Within PBEsol, Cd2SnGeP3As (P1) is found to have a formation enthalpy of -0.1 eV per atom.

Experimentally, undoped Na2Ti6O13 (C2/m) has a band gap of 3.5 eV (powder). The neutral Ti_Na defect in sodium hexatitanate (C2/m, monoclinic) (periodic cell with 42 atoms) was studied in HSE06, where its theoretical max. energy gap near EF equals 2.908 eV, its theoretical occupied-unoccupied gap equals 0.421 eV, its total spin magnetic moment of the cell equals 3 μB and its largest on-site spin moment equals 1.355 μB.

Within BEEF-vdW, a (11-20)-oriented surface of scandium indium bismuth nitride Sc4InBiN2 (P-6m2, hexagonal) (8.2 Å thick layer) is found to have a work function φ of 3.6 eV.

Within r2SCAN+D3(BJ), a neutral Hf vacancy in HfSeH2 (R-3m) (32-atom cell) (remark: doubtful: the moment doesn't fit the electron count, so bands are partly filled on this k-mesh) is found to have a theoretical max. energy gap near EF of 0.382 eV and a theoretical occupied-unoccupied gap of 0.000 eV.

Within PET-MAD-S 1.6 (machine-learned potential), the Sc-Ir-Ga compound ScIrGa (Pnma, orthorhombic) is found to have an incompressibility of 137 GPa.

Within r2SCAN+D3(BJ), Ga8P7As (R3, rhombohedral) is found to have a theoretical max. energy gap near EF of 0.412 eV and a theoretical occupied-unoccupied gap of 0.412 eV.

the Sc-Ru-Rh-Sn compound Sc4RuRh2Sn (R-3m, rhombohedral) was studied in r2SCAN, where its density of electronic states g(E) within roughly 0.4 eV on either side of the Fermi level equals 0.458 states/eV per atom.

Within rev-vdW-DF2, Rb3RhClF5 (Cm, monoclinic) (remark: doubtful: it includes the strain energy of another functional's geometry) is found to have an energy of mixing ΔE_mix (reference states: Rb3RhCl6 and Rb3RhF6, both in space group P-3m1) of 4.362 meV/atom.